{"compound": "V_O with added S near the a-HfO2/a-InGa3Zn2O8 interface", "system": "at a depth of 0.2 Å in amorphous HfO2 from interface 1", "method": "TASK", "remark": "one site in one model; a metastable level in HSE06; the glass itself may hold the carrier; includes a wider rearrangement of the stack; the same calculation in HSE06 missed its lab check", "thermodynamic transition level ε(+2/+1) relative to the valence band maximum of amorphous InGa3Zn2O8 [eV]": 2.43, "thermodynamic transition level ε(+1/0) relative to the valence band maximum of amorphous InGa3Zn2O8 [eV]": 0.95}
{"compound": "hydrogen interstitial close to the amorphous Al2O3/amorphous InGa3Zn2O8 interface", "system": "depth of 5.7 Å in amorphous Al2O3 from interface 2, 1 O neighbor(s) in charge state +1, 2 Al neighbor(s) in charge state -1", "method": "TASK", "remark": "one site in one model; a metastable level in HSE06; its depth differs with its charge; the same calculation in HSE06 missed its lab check", "thermodynamic transition level ε(0/-1) relative to the valence band maximum of amorphous InGa3Zn2O8 [eV]": 1.28}